[r2SCAN] KRhHF6 (No. 1): mean atoms-in-molecules (AIM) charge on K = 0.93 e, mean atoms-in-molecules (AIM) charge on Rh = 2.00 e, mean atoms-in-molecules (AIM) charge on H = 0.74 e, mean atoms-in-molecules (AIM) charge on F = -0.61 e
[r²SCAN+rVV10] CsLi2As (No. 59): mean atoms-in-molecules (AIM) charge on Cs = 0.66 e, mean atoms-in-molecules (AIM) charge on Li = 0.85 e, mean atoms-in-molecules (AIM) charge on As = -2.37 e
[r2SCAN] Mo2RuSi (No. 71): mean atoms-in-molecules (AIM) charge on Mo = 0.36 e, mean atoms-in-molecules (AIM) charge on Ru = -0.73 e, mean atoms-in-molecules (AIM) charge on Si = 0.00 e
[r²SCAN+rVV10] Sr5P4 (No. 64): mean atoms-in-molecules (AIM) charge on Sr = 1.39 e, mean atoms-in-molecules (AIM) charge on P = -1.73 e
[r²SCAN+rVV10] vacancy-ordered double perovskite K2SnBr6 (No. 225): mean atoms-in-molecules (AIM) charge on K = 0.89 e, mean atoms-in-molecules (AIM) charge on Sn = 1.80 e, mean atoms-in-molecules (AIM) charge on Br = -0.60 e
[r2SCAN] Y2ScPt7P3 (No. 119): mean atoms-in-molecules (AIM) charge on Y = 1.88 e, mean atoms-in-molecules (AIM) charge on Sc = 1.75 e, mean atoms-in-molecules (AIM) charge on Pt = -0.70 e, mean atoms-in-molecules (AIM) charge on P = -0.20 e
[r2SCAN] AgPO3 (No. 14): mean atoms-in-molecules (AIM) charge on Ag = 0.73 e, mean atoms-in-molecules (AIM) charge on P = 3.85 e, mean atoms-in-molecules (AIM) charge on O = -1.53 e
[r²SCAN+rVV10] La4PtAsTe2 (No. 10): mean atoms-in-molecules (AIM) charge on La = 1.58 e, mean atoms-in-molecules (AIM) charge on Pt = -1.92 e, mean atoms-in-molecules (AIM) charge on As = -1.76 e, mean atoms-in-molecules (AIM) charge on Te = -1.32 e
[r²SCAN+rVV10] Cs2Li2SrBr6 (No. 12): mean atoms-in-molecules (AIM) charge on Cs = 0.86 e, mean atoms-in-molecules (AIM) charge on Li = 0.89 e, mean atoms-in-molecules (AIM) charge on Sr = 1.59 e, mean atoms-in-molecules (AIM) charge on Br = -0.85 e
[r2SCAN] Nb2W3Mo4 (P-3m1): mean atoms-in-molecules (AIM) charge on Nb = 0.78 e, mean atoms-in-molecules (AIM) charge on W = -0.30 e, mean atoms-in-molecules (AIM) charge on Mo = -0.16 e
[r2SCAN] Cs2PdH6 (No. 225): mean atoms-in-molecules (AIM) charge on Cs = 0.83 e, mean atoms-in-molecules (AIM) charge on Pd = 0.19 e, mean atoms-in-molecules (AIM) charge on H = -0.31 e
[r²SCAN+rVV10] Cs2B2S7 (No. 15): mean atoms-in-molecules (AIM) charge on Cs = 0.83 e, mean atoms-in-molecules (AIM) charge on B = 1.66 e, mean atoms-in-molecules (AIM) charge on S = -0.71 e
[r2SCAN] Pd3Au3In (No. 166): mean atoms-in-molecules (AIM) charge on Pd = -0.09 e, mean atoms-in-molecules (AIM) charge on Au = -0.20 e, mean atoms-in-molecules (AIM) charge on In = 0.86 e
[r²SCAN+rVV10] C16H22Cl6F2N2Sn (No. 2): mean atoms-in-molecules (AIM) charge on N = -1.08 e, mean atoms-in-molecules (AIM) charge on H = 0.15 e, mean atoms-in-molecules (AIM) charge on Sn = 2.14 e, mean atoms-in-molecules (AIM) charge on C = 0.11 e, mean atoms-in-molecules (AIM) charge on Cl = -0.63 e, mean atoms-in-molecules (AIM) charge on F = -0.69 e
[r²SCAN+rVV10] CaV2O2F8 (C2/m): mean atoms-in-molecules (AIM) charge on Ca = 1.74 e, mean atoms-in-molecules (AIM) charge on V = 2.44 e, mean atoms-in-molecules (AIM) charge on O = -0.61 e, mean atoms-in-molecules (AIM) charge on F = -0.67 e
[r2SCAN] MgTiPdPt (No. 216): mean atoms-in-molecules (AIM) charge on Mg = 1.60 e, mean atoms-in-molecules (AIM) charge on Ti = 1.57 e, mean atoms-in-molecules (AIM) charge on Pd = -1.19 e, mean atoms-in-molecules (AIM) charge on Pt = -1.98 e
[r2SCAN] Ca3AuAl3 (No. 12): mean atoms-in-molecules (AIM) charge on Ca = 1.35 e, mean atoms-in-molecules (AIM) charge on Au = -2.65 e, mean atoms-in-molecules (AIM) charge on Al = -0.47 e
[r²SCAN+rVV10] Ru2I5Br (No. 38): mean atoms-in-molecules (AIM) charge on Ru = 0.51 e, mean atoms-in-molecules (AIM) charge on I = -0.14 e, mean atoms-in-molecules (AIM) charge on Br = -0.32 e
[r²SCAN+rVV10] CsAg2AuTe2 (No. 12): mean atoms-in-molecules (AIM) charge on Cs = 0.76 e, mean atoms-in-molecules (AIM) charge on Ag = 0.16 e, mean atoms-in-molecules (AIM) charge on Au = -0.22 e, mean atoms-in-molecules (AIM) charge on Te = -0.43 e
[r²SCAN+rVV10] C11H8Fe2O8S3 (No. 2): mean atoms-in-molecules (AIM) charge on Fe = 0.81 e, mean atoms-in-molecules (AIM) charge on H = 0.08 e, mean atoms-in-molecules (AIM) charge on C = 0.65 e, mean atoms-in-molecules (AIM) charge on O = -1.19 e, mean atoms-in-molecules (AIM) charge on S = 0.06 e
[r2SCAN] BaCu4SnP2 (No. 123): mean atoms-in-molecules (AIM) charge on Ba = 1.36 e, mean atoms-in-molecules (AIM) charge on Cu = 0.09 e, mean atoms-in-molecules (AIM) charge on Sn = 0.19 e, mean atoms-in-molecules (AIM) charge on P = -0.94 e
[r2SCAN] ZrTiCo4 (No. 216): mean atoms-in-molecules (AIM) charge on Zr = 1.45 e, mean atoms-in-molecules (AIM) charge on Ti = 1.30 e, mean atoms-in-molecules (AIM) charge on Co = -0.69 e
[r2SCAN] Sm2CuAs3O (No. 62): mean atoms-in-molecules (AIM) charge on Sm = 1.84 e, mean atoms-in-molecules (AIM) charge on Cu = 0.10 e, mean atoms-in-molecules (AIM) charge on As = -0.79 e, mean atoms-in-molecules (AIM) charge on O = -1.40 e
[r²SCAN+U] Ni2(SO4)3 (No. 148): mean atoms-in-molecules (AIM) charge on Ni = 1.56 e, mean atoms-in-molecules (AIM) charge on S = 4.11 e, mean atoms-in-molecules (AIM) charge on O = -1.29 e
[r2SCAN] V8CrMn2 (C2/m): mean atoms-in-molecules (AIM) charge on V = 0.23 e, mean atoms-in-molecules (AIM) charge on Cr = -0.62 e, mean atoms-in-molecules (AIM) charge on Mn = -0.63 e
[r2SCAN] Y6PtZn5 (Cmmm): mean atoms-in-molecules (AIM) charge on Y = 1.54 e, mean atoms-in-molecules (AIM) charge on Pt = -2.39 e, mean atoms-in-molecules (AIM) charge on Zn = -1.37 e
[r2SCAN] Ni2PtZn (No. 139): mean atoms-in-molecules (AIM) charge on Ni = 0.14 e, mean atoms-in-molecules (AIM) charge on Pt = -0.77 e, mean atoms-in-molecules (AIM) charge on Zn = 0.50 e
[r2SCAN] KGeBS4 (No. 4): mean atoms-in-molecules (AIM) charge on K = 0.86 e, mean atoms-in-molecules (AIM) charge on Ge = 1.43 e, mean atoms-in-molecules (AIM) charge on B = 1.60 e, mean atoms-in-molecules (AIM) charge on S = -0.97 e
[r2SCAN] LiCoC4O4 (No. 215): mean atoms-in-molecules (AIM) charge on Li = 0.92 e, mean atoms-in-molecules (AIM) charge on Co = 0.62 e, mean atoms-in-molecules (AIM) charge on C = 0.90 e, mean atoms-in-molecules (AIM) charge on O = -1.29 e
[r²SCAN+rVV10] FrYbS2 (No. 166): mean atoms-in-molecules (AIM) charge on Fr = 0.79 e, mean atoms-in-molecules (AIM) charge on Yb = 1.88 e, mean atoms-in-molecules (AIM) charge on S = -1.34 e
[r2SCAN] K2Ir(NH3)Cl5 (No. 62): mean atoms-in-molecules (AIM) charge on K = 0.88 e, mean atoms-in-molecules (AIM) charge on Ir = 1.08 e, mean atoms-in-molecules (AIM) charge on N = -1.07 e, mean atoms-in-molecules (AIM) charge on H = 0.44 e, mean atoms-in-molecules (AIM) charge on Cl = -0.61 e
[r2SCAN] In4Sn5Bi (P4/mmm): mean atoms-in-molecules (AIM) charge on In = 0.09 e, mean atoms-in-molecules (AIM) charge on Sn = -0.07 e, mean atoms-in-molecules (AIM) charge on Bi = -0.05 e